DFT results

With r2SCAN, we obtain for substitutional bromine on the chlorine site in tetragonal cesium sodium iron chloride (space group I4/mmm, No. 139) (1-in-18 replacement) an energy of substitution of 0.4 eV.
Calculations on Li substituting for Pb (site 2 of 3) in Pb3SnS4 (space group P21/m) (1 in 12) with r2SCAN (remark: doubtful) yield an energy of substitution of -0.7 eV.
With SevenNet-0 (machine-learned potential), we obtain for substitutional gallium on the tin site in tetragonal Rh1 Sn2 (space group I4/mcm, No. 140) (1-in-16 replacement) an energy of substitution of -0.1 eV.
With r2SCAN+rVV10, we obtain for Ga substituting for Al (site 8 of 15) in Co4Al13 (space group Pnnm) (1 in 78) an energy of substitution of 0.3 eV.
Calculations on V substituting for Al in Ti2AlC MAX phase (space group P63/mmc) (1 in 8) with r2SCAN+D3(BJ)-ATM yield an energy of substitution of 1.7 eV.
Calculations on substitutional iron on the molybdenum site in monoclinic Mo1 S3 Se5 W3 (space group Pm, No. 6) (1-in-4 replacement) with HSE06 (remark: doubtful: it includes the strain energy of another functional's geometry) yield an energy of substitution of 3.8 eV.
With PBEsol, we obtain for substitutional fluorine on the oxygen site (next to 1 Rh) in trigonal Ba3 Ca1 O9 Rh2 (space group P-3m1, No. 164) (1-in-18 replacement) an energy of substitution of -1.9 eV.
Calculations on substitutional arsenic on the sulfur site (site 3 of 4) in tetragonal Pb7 S8 Sn1 (space group P4/mmm, No. 123) (1-in-16 replacement) with PBEsol (remark: doubtful) yield an energy of substitution of 1.6 eV.
Calculations on substitutional chlorine on the oxygen site in rhombohedral Ca3 O1 Zn1 (space group R-3m, No. 166) (1-in-7 replacement) with SevenNet-l3i5 (machine-learned potential) yield an energy of substitution of 3.0 eV.
With BEEF-vdW, we obtain for substitutional indium on the aluminum site (next to 3 As and 1 Sb) in rhombohedral Al3 As2 Ga2 Sb3 (space group R3m, No. 160) (1-in-12 replacement) an energy of substitution of 0.2 eV.
Calculations on substitutional zinc on the niobium site in cubic BaNbO3 (1-in-8 replacement) with HSE06 yield an energy of substitution of 1.2 eV.
With PET-MAD-S 1.6 (machine-learned potential), we obtain for substitutional fluorine on the carbon site in rhombohedral dititanium carbide (space group R-3m, No. 166) (1-in-12 replacement) an energy of substitution of -1.2 eV.
Calculations on substitutional sodium on the gallium site (site 1 of 2) in hexagonal gallium selenide (space group P-6m2, No. 187) (1-in-16 replacement) with TM (remark: doubtful: it includes the strain energy of another functional's geometry) yield an energy of substitution of 0.9 eV.
Calculations on V substituting for Sn in MgSnN2 (space group Pna21) (1 in 8) with r2SCAN yield an energy of substitution of -2.0 eV.
Calculations on substitutional vanadium on the molybdenum site in rhombohedral Cr1 Mn3 Mo2 (space group R-3m, No. 166) (1-in-8 replacement) with PET-OMat-S (machine-learned potential) yield an energy of substitution of -0.1 eV.
Calculations on substitutional silver on the silicon site in orthorhombic Ru2 Si1 (space group Pnma, No. 62) (1-in-8 replacement) with MACE-MPA-0 (machine-learned potential) yield an energy of substitution of 4.0 eV.
Calculations on substitutional hafnium on the titanium site in tetragonal Te1 Ti2 (space group I4/mmm, No. 139) (1-in-18 replacement) with r2SCAN-L yield an energy of substitution of 0.3 eV.
With HSE06, we obtain for substitutional iridium on the bismuth site in tetragonal Bi2 Mg1 O6 (space group P42/mnm, No. 136) (1-in-8 replacement) an energy of substitution of 0.4 eV.
Calculations on Mg substituting for Cd (site 1 of 2) in CdHgSSe (space group Pm) (1 in 8) with r2SCAN yield an energy of substitution of -1.5 eV.
Calculations on substitutional phosphorus on the sulfur site in monoclinic S4 Sn3 Te4 Ti1 (space group C2/m, No. 12) (1-in-12 replacement) with LDA (remark: doubtful: it includes the strain energy of another functional's geometry) yield an energy of substitution of 1.8 eV.
With PBEsol, we obtain for substitutional germanium on the oxygen site (site 8 of 8) in monoclinic silica (space group C2/m, No. 12) (1-in-24 replacement) an energy of substitution of 7.2 eV.
Calculations on substitutional bismuth on the tantalum site (site 1 of 4) in monoclinic C8 Mo1 Nb2 Ta5 (space group C2/m, No. 12) (1-in-10 replacement) with LDA (remark: doubtful: it includes the strain energy of another functional's geometry) yield an energy of substitution of 7.8 eV.
Calculations on As substituting for Se (site 3 of 4) in TaSe2 (space group P-6m2) (1 in 24) with HSE06+D3(BJ) (remark: doubtful: it includes the strain energy of another functional's geometry) yield an energy of substitution of 1.7 eV.
With r2SCAN, we obtain for substitutional selenium on the sulfur site (site 1 of 4) in orthorhombic Bi3 In1 S6 (space group Cmc21, No. 36) (1-in-24 replacement) an energy of substitution of 0.1 eV.